CuAsSe2, (100) film, about 8 Å thick (on the ordered crystal's own axes) | HISS | calculated smallest valence-to-conduction band gap at the same k-point: 1.402 eV
Cu2CdGeSSe3 (space group Cm), (010) slab, 4.0 Å thick layer | HSEsol | calculated smallest valence-to-conduction band gap at the same k-point: 2.712 eV
ordered MgSe0.8Te0.2 (space group I-4m2), (100) slab, 8.6 Å thick layer | DFT (PBEsol) | calculated smallest valence-to-conduction band gap at the same k-point: 2.048 eV
Cs2MgBr4 (space group I4/mmm), (100) slab, 10.7 Å thick layer | HSE06 hybrid DFT | calculated smallest valence-to-conduction band gap at the same k-point: 4.896 eV
RbKS (space group Pnma), (110) slab, 10.6 Å thick layer | N12-SX | calculated smallest valence-to-conduction band gap at the same k-point: 2.358 eV
Sc2Se3 (space group P-3m1), sheet, 1 layer | rev-vdW-DF2 | calculated smallest valence-to-conduction band gap at the same k-point: 1.837 eV [measured: bulk Sc2Se3 (Fddd): band gap 2.13 eV]
Y2ScN3 (space group P-3m1), (11-20) slab, 5.0 Å thick layer | r2SCAN+SOC | calculated smallest valence-to-conduction band gap at the same k-point: 0.269 eV
AcFBrI (space group R3m), free-standing 2D crystal, 3 layers thick | optB86b-vdW | calculated smallest valence-to-conduction band gap at the same k-point: 3.423 eV